Calculated properties

| compound | case | method | remark | result |
|---|---|---|---|---|
| Cl-covered Si(111) with one adatom bound to each topmost Si | etch step (*Si)3SiCl + HF(g) → (*Si)3SiF + HCl(g) (HF replacing Cl), in-plane cell area of 1.15 nm² | RPBE//r2SCAN+rVV10 | not checked against measurements | E_ads of the reactant (negative if bound) 0.01 eV; energy of the separated products relative to the separated reactants -0.36 eV; final-state energy relative to the separated reactants (products still adsorbed) -0.36 eV; energy required to desorb the volatile reaction product 0.01 eV |
| α-cristobalite SiO2(101) with 4.9 single silanols per nm² | reaction O-SiMe3* + H → O-SiMe2* + CH4 (ligand's removal by a hydrogen atom; following O-H* + SiMe3(NMe2) → O-SiMe3* + HNMe2; the grafted Si is bonded to one O of the surface), 1.63 nm² cell | ωB97M-V//r2SCAN+rVV10 with a CCSD(T) cluster correction | not checked against measurements | reactant adsorption energy (negative if bound) -0.01 eV; overall reaction energy, from separated reactants to separated products -0.48 eV; reaction energy excluding product desorption (separated reactants to adsorbed products) -0.70 eV; energy needed to release the adsorbed product into the gas phase 0.23 eV |
| otherwise H-covered Ge(001)-2×1 | reaction SiH2Cl2(g) → SiH2Cl* + Cl* (dissociative adsorption; SiH2Cl goes to the Ge atom and Cl to the Si atom) at the two atoms of one dimer (bare Ge and bare Si), 2.56 nm² cell | rev-vdW-DF2//r2SCAN+rVV10 | not checked against measurements | reactant adsorption energy (negative if bound) -0.35 eV; ΔE_rxn from the separated reactants to the product -1.71 eV |
| clean Ge(100)-p(2×2) with buckled dimers | reaction HfCl4 → HfCl3* + Cl* (dissociative adsorption), surface supercell of 1.28 nm² | RPBE//r2SCAN+rVV10 | not checked against measurements | reactant adsorption energy (negative if bound) -0.04 eV; ΔE_rxn from the separated reactants to the product 0.13 eV; energy of reaction from isolated reactants to product, at the best site identified 0.37 eV |
| β-Si3N4(0001) (F: 6.0 nm⁻², NH: 6.0 nm⁻²) | etch step (*N)2(*NH)SiF + HF(g) → (*N)2SiF2···*NH2 (HF adding across the Si-N back bond (to *NH)), in-plane cell area of 1.50 nm² | HSE06-D3(BJ)//r2SCAN+rVV10 with a CCSD(T) cluster correction | not checked against measurements | E_ads of the reactant (negative if bound) -0.18 eV; reaction energy ΔEr (product relative to isolated reactants) 0.34 eV |
| 2×1 reconstruction of the clean Si(001) surface | reaction SiH2Cl2(g) → SiHCl2* + H* (dissociative adsorption; SiHCl2 goes to the As atom and H to the Si atom) at the two atoms of one dimer (bare Si and bare As), surface supercell of 2.36 nm² | HSE06-D3(BJ)//r2SCAN+rVV10 | not checked against measurements; its electronic state is in doubt | reactant adsorption energy (negative if bound) -0.64 eV; ΔE_rxn from the separated reactants to the product -1.42 eV |
| amorphous HfO2 at zero adsorbate coverage | etch step NF3(g) → 2 F (each on 1 Hf) + NF (on 1 O) (NF3 breaking its N-F bond), cell area 1.19 nm² | RPBE//r2SCAN+rVV10 | not checked against measurements; one patch of a glass that a learned potential made | reactant adsorption energy before reaction (negative means binding) 0.15 eV; ΔE from the separated reactants to the product -4.00 eV |